Computed values

crystal & symmetry & case & method & remark & result \\
\hline
α-cristobalite SiO2(101) with 4.9 single silanols per nm² & - & reaction O-H* + SiH3Cl → O-SiH3* + HCl (first ligand exchange), 1.63 nm² cell & transition-state theory on HSE06-D3(BJ)//r²SCAN+rVV10 & r2SCAN+rVV10 missed its lab check on barriers & log10 of the number of barrier crossings per second per free site from the gas at 1 Torr and 100 °C -4.9; log10 of the number of barrier crossings per second per free site from the gas at 1 Torr and 200 °C -3.6; log10 of the number of barrier crossings per second per free site from the gas at 1 Torr and 300 °C -2.8; log10 of the number of barrier crossings per second per free site from the gas at 1 Torr and 400 °C -2.1; log10 k for the surface reaction of the adsorbed reactant (k in s⁻¹, 100 °C) 0.5; log10 k for the surface reaction of the adsorbed reactant (k in s⁻¹, 200 °C) 2.8 \\
Ru(CO)4 adsorbed on Al-terminated RuAl(100) precovered with 7.4 CO per nm² & - & 1.07 nm² cell & optB88-vdW//rev-vdW-DF2 & a rough estimate, and no saddle & E$_{pen}$ through the adlayer (relative to the gas phase) 0.16 eV \\
amorphous In-Ga-Zn-O (In:Ga:Zn = 2:1:2) & - & metal atom (of those within 4 Å) whose 1s level changes most at interstitial H (charge +1) & HSE06 ΔSCF on r²SCAN geometries & not checked against measurements; a learned potential made the glass; without the cell's charged background, about 0.2 eV higher per unit of positive charge; some sites include a lasting rearrangement of the glass & mean shift in In 3d core-electron binding energy (ΔCEBE) across 12 sites where the atom is indium, measured from that element's average in the defect-free film 0.31 eV; lower end of the range of In 3d binding-energy shifts ΔE$_{b}$ at 12 In sites (zero at the In mean of the film without defects) -0.12 eV; maximum ΔE$_{B}$(In 3d) over 12 In-occupied sites, referenced to the mean for In in the defect-free film 0.69 eV; In 3d core-level shift (CLS) averaged over the 6 sites with 5 O as bonded neighbours and referenced to the mean In binding energy in the defect-free film 0.40 eV; In 3d core-level shift (CLS) averaged over the 5 sites with 6 O as bonded neighbours and referenced to the mean In binding energy in the defect-free film 0.13 eV \\
4H-SiC & P63mc & N on C's site next to Si on C's site, 4H polytype, charge 0, spin 1/2, on the hexagonal site of C and the quasi-cubic site of C, about Cs symmetry, nucleus: C with 4 Si at 1.87 to 1.91 Å, 3.53 Å from the atom with the most spin, mean of 2 alike & DD-PBE0 on HSE06 geometries & this charge is never the stable one & A$_{iso}$(¹³C) 20.2 MHz; anisotropic ¹³C HFC A$_{aniso}$ (A∥ = A$_{iso}$ + 2A_aniso) 0.22 MHz; local spin population from Voronoi analysis 0.004 electrons \\
beta-gallia & C2/m & H$_\text{i}$–C$_\text{O}$, O site surrounded by 3 Ga atoms averaging 1.91 Å away, m$_{tot}$(q = +3) = 0 μB, m$_{tot}$(q = +2) = 1 μB, q = +3 not in its ground-state configuration & HSE06 & it has rearranged away from the named sites; one charge is never the lowest (negative U); such values missed their lab check & luminescence band width at 0 K for capture of an electron by the defect with charge +3 0.55 eV \\
hydroxylated monoclinic-phase HfO$_{2}$ (-111), OH site density 2.3 per nm² terminal plus 2.3 per nm² bridging & - & reaction O-H* + Sb(OEt)3 → O-Sb(OEt)2* + EtOH (first ligand exchange), surface cell area 1.31 nm² & ωB97M-V//r²SCAN+rVV10 & not checked against measurements; other bonds change too & precursor-state adsorption energy before reaction (negative = bound) -2.50 eV; reaction energy after desorption of the gaseous product, relative to the separated reactants -1.20 eV; energy change from separated reactants to products still adsorbed on the surface -2.28 eV; product desorption energy 1.08 eV \\
amorphous In-Ga-Zn oxide (In:Ga:Zn = 1:1:2) & - & Zn atom (bonded to 4 O; 3.39 Å from the defect) at an O vacancy holding two H (charge 0; as two H on metals; the missing O was bonded to 1 In, 1 Ga and 2 Zn; nearest metals In at 2.1 Å, Zn at 2.1 Å, Zn at 2.1 Å, Ga at 2.5 Å and Zn at 3.4 Å) & HSE06 on r²SCAN geometries & such values missed their lab check; a learned potential made the glass & electric quadrupole interaction constant C_Q(⁶⁷Zn) -28.9 MHz \\
amorphous gallium-zinc oxide (1:2 Ga:Zn) & - & O atom (bonded to 4 Zn; 2.56 Å from the defect) at an O vacancy holding one H (charge +1; as H on metal; the missing O was bonded to 4 Zn; nearest metals Zn at 1.7 Å, Zn at 1.9 Å, Zn at 2.1 Å, Zn at 2.4 Å and Zn at 3.4 Å) & HSE06 on r²SCAN geometries & such values missed their lab check; a learned potential made the glass & ¹⁷O QCC (C_Q) 2.12 MHz \\
+1.5% biaxially strained clean GaAs(110) & - & reaction PH3(g) → PH2* + H* (dissociative adsorption; PH2 goes to the Ga atom and H to the As atom) at two bonded surface atoms (bare Ga and bare As), surface cell area 1.39 nm² & rev-vdW-DF2//r²SCAN+rVV10 & not checked against measurements & precursor-state adsorption energy before reaction (negative = bound) -0.66 eV; reaction energy relative to the separated reactants -0.44 eV \\
bare (111)-oriented platinum surface & - & N atom (in FN; bonded to F, and to Pt of the surface) of reacted NF3 (split into FN (on Pt) and 2 × F (on Pt)), surface coverage 0.94 nm⁻² & RPBE ΔSCF on r²SCAN+rVV10 geometries & its lab check passed, but had no case like this; other products may be lower & N 1s core-level binding energy relative to E$_{F}$ (calibrated against one experimental peak) 398.24 eV \\
bare α-Al2O3(0001) & - & reaction Zr(NEtMe)4 → Zr(NEtMe)3* + NEtMe* (dissociative adsorption), 1.37 nm² surface cell & HSE06-D3(BJ)//r²SCAN+rVV10 & not checked against measurements & energy of adsorption of the unreacted species (exothermic taken as negative) -6.81 eV; reaction energy relative to the separated reactants -6.15 eV; ΔE from isolated reactants to the product in its lowest-energy configuration found -6.79 eV \\
N$_{2}$H$_{4}$* + F* → NH$_{2}$NH* + HF* on Ru(0001) predosed to 11.8 F per nm² & - & 1.02 nm² surface supercell & harmonic transition-state theory on optB88-vdW//rev-vdW-DF2 & the same calculation in rev-vdW-DF2 missed its lab check on clean surfaces' barriers; an adsorbed state may be short-lived & log10 k$_{b}$ (s⁻¹ per site, unit coverages) at 300 °C 3.5 \\
gas-phase abstraction Sc(acac)3 + H → Sc(CH3C(O)CHC(CH2)O)(acac)2 + H2 & - & acac: acetylacetonate & transition-state theory with Eckart tunneling on ωB97M-V//ωB97X-D3(BJ) & not checked against measurements & log10 of the per-collision reaction probability at 100 °C in the high-pressure limit -5.5; log10 of the per-collision reaction probability at 200 °C in the high-pressure limit -4.8; log10 of the per-collision reaction probability at 300 °C in the high-pressure limit -4.3; log10 of the per-collision reaction probability at 400 °C in the high-pressure limit -3.9 \\
3C-gallium(III) phosphide & - & Sb$_\text{Ga}$ defect, ground-state structure at each charge state q & HSE06 & not checked against measurements & relaxation volume (charge state +2, electron reservoir at the VBM) 13.4 Å³; trace of the relaxation volume tensor for q = +2, E$_{F}$ at the CBM 7.0 Å³; formation energy shift per percent of tensile biaxial (001) strain, q = +2, at E$_{F}$ = E$_{V}$ -84 meV/%; formation energy change per unit tensile strain under [110] uniaxial stress, q = +2, E$_{F}$ at the valence band maximum -41 meV/% \\
bixbyite yttrium(III) oxide & - & Zr$_\text{Y}$–F$_\text{O}$, charge -2, on the Y site with 6 O at 2.25 to 2.33 Å, atom: F with 4 Y at 2.30 to 2.41 Å and 5 O at 2.57 to 2.71 Å, part of the defect & r²SCAN & the ground state's spin is unsure & F Bader charge q (ground state) -0.87 e \\
Si$_{2}$Cl$_{6}$(ads) → 2 SiCl$_{3}$(ads) on NbSi$_{2}$(10-12) (Si-terminated) with a preadsorbed Si coverage of 3.9 nm⁻² & - & 1.53 nm² surface supercell & rev-vdW-DF2 & not checked against measurements; the surface itself rearranges; the search may have missed a lower arrangement of the layer & Δ$_{r}$E for separately adsorbed species -1.60 eV \\
substrate-free HfO$_{2}$ film 6 cation layers thick, cut parallel to the (001) plane of the monoclinic P21/c crystal & - & 2×1 cell, bare faces, 1 barium in place of hafnium and 1 oxygen vacancy per 53 Å² cell, dopants in the middle layers & r²SCAN on r²SCAN+rVV10 geometries & not checked against measurements & Ba solution energy with rock-salt BaO as the Ba source and monoclinic HfO$_{2}$ as the sink 2.304 eV per Ba; magnitude of the doping-induced change in the vacuum-level step 0.11 eV \\
a shorted capacitor of polar (Pca21) ZrO2 (111) between Ru(0001) electrodes & - & 6 cation planes thick, hcp Ru strained to fit the film, abrupt single-domain model, polarization counted from cubic fluorite, with 1/2 F added for each outermost cation at its top interface, polarized away from the top interface & PBEsol on r²SCAN+rVV10 geometries & not checked against measurements & internal electric field along the film normal (positive along the polarization) 1.2 MV/cm \\
Si vacancy near the SiO$_{2}$/relaxed Si$_{0.5}$Ge$_{0.5}$(001) interface & - & depth in Si$_{0.5}$Ge$_{0.5}$ = 8.9 Å relative to interface 2, first-shell neighbours 2×Ge, 2×Si & HSE06 & one site in one model; this method missed its lab check & isotropic part of the 29Si hyperfine tensor at the atom with the largest spin, charge state +1 -310.6 MHz \\
bare (110)-oriented tantalum surface & - & ordered monolayer of the carboxylic acid C8H8O2 (R-COOH → RCOO* + ½ H2, R = benzyl), 5.21 molecules/nm², 2 per cell & rev-vdW-DF2 & this kind of calculation missed its lab check; such tilts were far too large; a carboxylate has bent over, and binds through its carbon too & average cant angle of the tails, measured from the surface normal 25.5 degrees \\
bare Ir(111) & - & band of the rock of CH3 bonded to Si (the highest in wavenumber of 3 such; one mode per cell) at the reacting site after the step SiMe3* → SiMe2* + Me* (earlier: SiMe3(NMe2) dissociates at its bond to NMe2), 1.0 nm² cell & rev-vdW-DF2 & not checked against measurements; the product may have lower forms & out-of-plane IR intensity per cell 23 km/mol \\
RuO2 & P42/mnm & F migration by the interstitial mechanism, in the fastest direction, along [001] & RPBE + harmonic transition-state theory on rescaled r²SCAN geometries and vibrations & not checked against measurements; run without spin, though r2SCAN would give the crystal moments; one saddle of the network is mostly a move of host atoms, with an assumed prefactor; an unconverged hop may be higher; a lower path may have been missed; most of the impurity would be trapped at vacancies, so a measured diffusivity would be lower & log₁₀ D (D in m²/s) at 100 °C -9.2; log₁₀ D (D in m²/s) at 400 °C -8.4; log₁₀ D (D in m²/s) at 800 °C -8.1; apparent activation energy of the diffusion coefficient at 400 °C 0.12 eV; log₁₀[D₀/(m² s⁻¹)] at 400 °C -7.5 \\
one H2S molecule on free-standing graphene with a ten-atom hole (two fused rings) whose 8 rim atoms each carry one H & - & in its physisorption well & r²SCAN+rVV10 & - & center-of-mass distance from the midplane of the sheet 2.34 Å; radial distance of the mass center from the surface normal through the defect center 0.83 Å; angle between the line from the molecule's S to the mean of its H and the normal that points away from the sheet 97 degrees; Bader net charge Q$_{mol}$ on the molecule 0.02 e; minimum molecule-to-sheet H–H distance 2.61 Å; closest S(molecule)···H(sheet) contact 3.02 Å \\
AlSb & F-43m & Te on Sb's site at the Sb core of the 30° Shockley partial, Burgers vector 1/6⟨112⟩, line along ⟨110⟩, glide plane (111), core structure: glide set, with its core atoms paired along the line, one defect per 17.5 Å of line & HSE06 on r²SCAN geometries & not checked against measurements & stable q (core site, E$_{F}$ − E$_{V}$ = E$_{g}$/2) -1 e; thermodynamically stable defect charge state in bulk, midgap Fermi level 1 e \\
oxidation of the Si-Si bond in the silicon cluster model SiHF$_{2}$-SiH$_{3}$ by H$_{2}$SO$_{5}$ in aqueous solution & - & stepwise oxidation mechanism, with 3 additional explicit waters, etchant as a preformed complex at 1 M & PBE0-D3(BJ)/SMD//B3LYP-D4 & this method missed its lab check & ΔG of the reactant complex vs. separated reactants (25 °C) 26.6 kJ mol⁻¹; free energy of the adduct intermediate relative to the isolated reactants at 25 °C 45.3 kJ mol⁻¹; Gibbs free energy of TS2 (Si–O formation, Si–Si and O–O cleavage, H transfer) relative to the separated reactants at 25 °C 58.6 kJ mol⁻¹; Gibbs free energy of the product complex relative to the separated reactants at 25 °C -505.5 kJ mol⁻¹ \\
Al impurity replacing Hf at the 180° DW on (010) in the polar o-phase (Pca2_1) of Hf$_{0.5}$Zr$_{0.5}$O$_{2}$ & - & tetragonal pattern not reversed, polar layers in register, cations ordered plane by plane alternating along c, biaxially strained -1% across the polar axis, charge -1, defect at (0, 0, 0) of the non-polar parent's unit cell, 53 Å² of wall per defect, wall moves with O kept in its cation tetrahedron & r²SCAN+rVV10 & not checked against measurements; the wall slides freely from some places; uncorrected for its images' field, which can attract the wall & overall energy barrier for the domain wall to pass the defect, easier direction 0.461 eV; overall activation energy for the domain wall to cross the defect, harder direction 0.461 eV \\
amorphous In-Ga-Zn oxide (In:Ga:Zn = 2:1:1) & - & O atom (bonded to 1 In, 1 Ga and 2 Zn; to 1 In, 1 Ga and 1 Zn without the defect; 3.56 Å from the defect) at interstitial H (charge -1; as H on metal; nearest metals Ga at 1.6 Å, In at 2.6 Å, Ga at 2.7 Å, Zn at 2.7 Å and Ga at 2.8 Å) & LAK on r²SCAN geometries & such values missed their lab check; a learned potential made the glass; usually not the lowest form at this charge & ¹⁷O QCC (C_Q) -2.05 MHz \\
product complex of the gas-phase ligand exchange Hf(N(CH3)2)4 + Si2H6 → HfH(N(CH3)2)3 + CH3N(CH3)SiH2SiH3 & - & singlet state & PW6B95-D3(BJ)//ωB97X-D3(BJ) & not checked against measurements & H − H(separated reactants) at 298 K -10.1 kJ mol⁻¹ \\
one antimony atom incorporated on the cobalt sublattice of CoSi$_{2}$ at 3.8 Å below the Co/Si-terminated (110) face & - & - & BEEF-vdW on rescaled rev-vdW-DF2 geometries & the same calculation in rev-vdW-DF2 missed its lab check on pure metals & E$_{sub}$ (Sb from SbH$_{3}$(g) − 3/2 H$_{2}$(g), Co to FM bulk Co) 2.49 eV \\
amorphous indium-zinc oxide (5:1 In:Zn) & - & O atom (bonded to 3 In; 3.27 Å from the defect) at interstitial H (charge +1; as a hydroxyl; nearest metals In at 2.4 Å, In at 2.6 Å, Zn at 2.8 Å, In at 2.8 Å and In at 2.8 Å) & LAK on r²SCAN geometries & such values missed their lab check; a learned potential made the glass & ¹⁷O QCC (C_Q) 3.72 MHz \\
bare (110)-oriented tungsten surface & - & ordered monolayer of the thiol C6H6S (R-SH → RS* + ½ H2, R = phenyl) & rev-vdW-DF2 & not checked against measurements; a small difference, which magnifies errors; at one density or more, a ring has leant over, and binds through its carbons & differential reaction energy per molecule from 3.54 to 4.04 molecules/nm² (negative = favorable) -2.6 eV; differential reaction energy per molecule from 4.04 to 4.72 molecules/nm² (negative = favorable) -2.3 eV \\
metallic rhodium & Fm-3m & (111) cleavage with V replacing Rh atoms at the fracture plane, 4.0 V atoms/nm² (1 per 4 primitive surface cells), charge-neutral supercell, cleaved between atomic layers 2.19 Å apart & PBEsol on rescaled r²SCAN geometries & not checked against measurements; may be of another magnetic state & Griffith work of fracture after relaxation (both fracture surfaces together) 5.18 J m⁻² \\